DFT results

(10-10) surface of LaCl3, top La atom (originally bonded to 8 Cl) carrying 2 C2H5 (the surface has 2 Cl fewer), 1.96 nm² cell by r²SCAN+rVV10 -> Bader atomic charge of La 2.08 e, total Bader charge of the ligands -1.12 e, outward relaxation of the La atom -0.11 angstrom, shortest La-surface bond distance, d_min 2.90 angstrom, residual coordination number of the La atom to the surface 6